Simulation summary

TaNbPd6 [P-6m2] / DFT-PBEsol / ΔE_f: -0.47 eV/atom
AgCd2GaS2Se2 [Cm], Te substituting for Se (next to 3 Cd and 1 Ga), 1 in 8 / DFT-HSE06 / computed largest energy gap near the Fermi level: 0.877 eV / computed highest occupied to lowest unoccupied eigenvalue gap: 0.877 eV